rutile O2Sn, Zn_{Sn}–Ta_{Sn} pair, charge +1, spin 1, about C1 symmetry, nucleus: Ta with 6 O at 1.86 to 2.09 Å, part of the defect, 4.9 Å from the atom with the most spin by PBEsol on HSE06 geometries (remark: transition-metal guests' couplings missed their lab check; not a gapped ground state in this method; the isotropic part lacks core polarization) -> tantalum-181 axial hyperfine constant (A∥ − a)/2 -0.09 MHz
diamond-cubic Ge in Fd-3m, No. 227, point defect Ta_{Ge}, at the measured lattice, charge -1, spin 1, about Td symmetry, nucleus: Ta with 4 Ge at 2.52 Å, part of the defect and with the most spin by r2SCAN on HSE06 geometries (remark: transition-metal guests' couplings missed their lab check; the orbital term is left out, and may be large; the isotropic part lacks core polarization; in a test radical the isotropic part was over 25% off the all-electron value) -> tantalum-181 axial hyperfine constant (A∥ − a)/2 0.00 MHz
wurtzite AlN in P63mc, Ta on Al's site, charge 0, spin 1, about C3v symmetry, nucleus: Ta with 5 N at 2.04 to 2.65 Å, part of the defect and with the most spin by r2SCAN on HSE06 geometries (remark: transition-metal guests' couplings missed their lab check; the orbital term is left out, and may be large; the isotropic part lacks core polarization; in a test radical the isotropic part was over 25% off the all-electron value) -> tantalum-181 axial hyperfine constant (A∥ − a)/2 20.8 MHz
monoclinic HfO2, Ta_{Hf}–In_{Hf} pair, charge -1, spin 1/2, about C1 symmetry, nucleus: Ta with 7 O at 2.01 to 2.23 Å, part of the defect and with the most spin by DD-PBE0 on HSE06 geometries (remark: transition-metal guests' couplings missed their lab check; the orbital term is left out, and may be large; the isotropic part lacks core polarization) -> tantalum-181 axial hyperfine constant (A∥ − a)/2 79.4 MHz
sapphire (Al2O3), point defect Ta_{i}, charge -1, spin 1, about C1 symmetry, nucleus: Ta with 5 O at 2.14 to 2.23 Å and 2 Al at 2.34 Å, part of the defect and with the most spin by PBEsol on HSE06 geometries (remark: transition-metal guests' couplings missed their lab check; this charge is never the stable one; the ground state is unsure; the orbital term is left out, and may be large; the isotropic part lacks core polarization) -> tantalum-181 axial hyperfine constant (A∥ − a)/2 -10.5 MHz
ordered Hf0.5Zr0.5O2 in Pc, No. 7, Ta_{Hf}–C_{O} pair, polar orthorhombic phase, Hf and Zr in alternate (001) planes, charge 0, spin 1/2, on the O site with 2 Hf and 1 Zr at a mean 2.11 Å, about C1 symmetry, nucleus: Ta with 1 C at 1.97 Å and 6 O at 2.04 to 2.26 Å, part of the defect, 1.97 Å from the atom with the most spin by r2SCAN on HSE06 geometries (remark: transition-metal guests' couplings missed their lab check; this charge is never the stable one; the orbital term is left out, and may be large; the isotropic part lacks core polarization; in a test radical the isotropic part was over 25% off the all-electron value) -> tantalum-181 axial hyperfine constant (A∥ − a)/2 -9.42 MHz